At the RPBE//rev-vdW-DF2 level, MoCp(CO)2(NO) adsorbed on Mo(110) precovered with 4.6 NH per nm² (A = 1.75 nm²) (remark: the same calculation in rev-vdW-DF2 missed its lab check on clean surfaces; an adsorbed state may be short-lived; it may split as it lands) shows an adsorption energy penalty vs. the clean surface (positive = weaker binding) of 0.93 eV.
At the r2SCAN+rVV10 level, the band of the O-H stretch of hydrogen-bonded OH bonded to Si (one mode per cell) at the reacting site after the step O-H* + Hf(NEt2)4 → O-Hf(NEt2)3* + HNEt2 on α-cristobalite SiO2(101) with a single-silanol density of 4.9 nm⁻² (simulation cell of 1.6 nm²) (remark: such values missed their lab check in r2SCAN+rVV10; the product may have lower forms) shows an ω_harm of 2632 cm⁻¹ and a harmonic band position after H → D exchange of 1937 cm⁻¹.
According to RPBE//rev-vdW-DF2, the reaction H2O* → OH* + H* on Ru/Si-terminated CsCl-type RuSi(110) precovered with 13.4 O per nm² (0.97 nm² cell) (remark: the layer has a lower arrangement that the search missed; the surface itself rearranges; the layer rearranges into a higher form than its reference, and a lower one may exist; may include a further rebuilding of the surface; any barrier to entering the layer is left out) has a transition-state energy referenced to the vapor-phase reactant of 0.79 eV.
According to r2SCAN on HSE06 geometries, Ga on Si's site next to interstitial C in 4H-SiC (P63mc) (4H polytype, charge 0, spin 1/2, on the quasi-cubic site of Si, about Cs symmetry, nucleus: C with 3 Si at 1.85 to 1.86 Å and 1 Ga at 1.96 Å, 2.86 Å from the atom with the most spin, mean of 2 alike) (remark: in a test radical the isotropic part was over 25% off the all-electron value) has a ¹³C Fermi contact term a of 9.03 MHz and a dipolar ¹³C hyperfine coupling constant T (A∥ = a_iso + 2T) of 1.21 MHz.
At the HSE06 on r2SCAN+rVV10 geometries level, polar orthorhombic (Pca21) HfO2 with La on 6.25% of the cation sites and compensating vacancies on 1.56% of the O sites (in-plane lattice fixed to the polar phase's (001) plane at -3% biaxial strain, most stable orientation of this phase, one Hf30La2O63 special quasirandom structure) (remark: not checked against measurements) shows a ΔE relative to the polar Pca2_1 film of -67.9 meV per formula unit.
At the LAK on r2SCAN geometries level, an O atom (bonded to 1 Ga and 2 Zn; 3.86 Å from the defect) at interstitial H (charge +1; as a hydroxyl; nearest metals Zn at 2.4 Å, Zn at 2.5 Å, Zn at 2.5 Å, Ga at 3.0 Å and Zn at 3.0 Å) in amorphous ternary oxide containing gallium and zinc in a mole ratio of 1 to 1 (remark: such values missed their lab check; a learned potential made the glass) shows a C_Q(¹⁷O) of 4.86 MHz.
At the r2SCAN ΔSCF on r2SCAN+rVV10 geometries level, a surface O atom (bonded to H and Zr, and to C of the adsorbate; donating an H bond to O; 0.5 Å above the adsorbate-free surface's top heavy atom) beside intact adsorbed acetone on surface-hydroxylated m-ZrO2(-111) (4.5 OH_br/nm²) (adsorbed at a surface density of 0.75 × 10¹⁴ per cm²) (remark: its lab check passed, but had no case like this; a bond of the surface opens) shows a BE(O 1s) relative to E_vac of the surface prior to adsorption (single-line experimental calibration) of 537.16 eV, an oxygen 1s core-electron binding energy shift (ΔCEBE) from the same level in the substrate of 2.50 eV, an initial-state contribution to the substrate-referenced oxygen 1s binding-energy shift of 1.24 eV and a final-state (screening) contribution to the O 1s binding energy shift from the substrate line of 1.26 eV.
According to LAK with a full core hole on r2SCAN geometries, an O atom (neighbours Ga at 1.90 Å (which has 4 O), Zn at 1.97 Å (4 O), In at 2.24 Å (5 O), In at 2.28 Å (6 O)) in amorphous InGaZnO4 (cooled at 270 K/ps) (defect-free, quenched sample 8, 1 eV broadening, energy scale calibrated to ZnO's measured peak) (remark: not checked against measurements; a learned potential made the glass) has a peak absorption cross section at the oxygen K edge (1st peak out of 2) of 1.29 Mb and a peak absorption cross section at the oxygen K edge (2nd peak out of 2) of 0.80 Mb.
According to B2GP-PLYP-D3(BJ)//ωB97X-D3(BJ), the gas-phase ion-pair formation e⁻ + ScCl2(NEt2) → ScCl2⁻ + NEt2⁺ (rearranged) + e⁻ (remark: not checked against measurements) has a thermodynamic threshold (T = 0 K) of 7.58 eV.
According to PBEsol ΔSCF on r2SCAN+rVV10 geometries, an N atom (bonded to 2 C, and to Si of the surface) of intact adsorbed pyridine on amorphous Si3N4 surface with F and NH densities of 4.3 and 4.3 nm⁻², respectively (adsorbed at a surface density of 0.86 × 10¹⁴ per cm²) (remark: its lab check passed, but had no case like this; one small patch, and a learned potential made the glass; the surface is metastable, as it has a lower form; less sure, as electrons probably drifted into a level that the hole pulls down) has a BE(N 1s) relative to E_vac of the surface prior to adsorption (single-line experimental calibration) of 405.81 eV and a nitrogen 1s core-electron binding energy shift (ΔCEBE) from the same level in the substrate of 2.88 eV.
At the HSE06 on r2SCAN geometries level, an O atom (bonded to 3 In and 1 Zn; 3.70 Å from the defect) at an O vacancy (charge +2; the missing O was bonded to 1 In and 2 Zn; nearest metals Zn at 2.1 Å, Zn at 2.1 Å, In at 2.5 Å, In at 3.4 Å and Zn at 3.5 Å) in amorphous ternary oxide containing indium and zinc in a mole ratio of 1 to 1 (remark: such values missed their lab check; a learned potential made the glass) shows a C_Q(¹⁷O) of 3.37 MHz.
According to HSE06 on r2SCAN+rVV10 geometries, a bilayer of HfSSe (S-Hf-Se from the bottom) in AbC AcB stacking (bottom-up stacking notation, uppercase anions) (remark: not checked against measurements) has a computed electronic band gap of 1.48 eV.